Computed values

Crystal, Space group, Method, Magnetization M [μ_B/atom]
La₄SbTe₇, P-4m2, r²SCAN+rVV10, 0.00